HSE06@PBE predicts that CsCl-type TlI has a computed band gap of 2.37 eV. In the lab, TlI (Cmcm) shows a band gap of 2.8 eV.
PBEsol gives HfTi2NiSi4 in Pm (+1.5% biaxial strain in the (100) plane) a computed band gap of 0.00 eV.
PBE+D3 gives ordered CdS₀.₂₅Se₀.₅Te₀.₂₅ in Pm (+0.75% biaxial strain in the (010) plane) a computed band gap of 0.39 eV.
LDA gives ordered Ge₁.₅Si₁.₅N₄ in C2 (+2.4% biaxial strain in the (010) plane) a computed band gap of 2.45 eV.
optB88-vdW predicts that TiN in Fm-3m (on the lattice of ZrN) has a computed band gap of 0.00 eV. In the lab, unstrained TiN (rock-salt (B1), Fm-3m) shows a band gap of 0 eV (a metal, no gap).
PBEsol+D3 predicts that ordered In₀.₅Al₀.₅P₀.₅As₀.₅ in R3m has a computed band gap of 1.37 eV.
LDA predicts that ordered In₀.₅Ga₀.₂₅Al₀.₂₅Sb₀.₂₅As₀.₇₅ in Cm has a computed band gap of 0.00 eV.
PBE gives Sn₂FeTaO₆ in P4/mmm (remark: not the ground state) a computed band gap of 0.00 eV.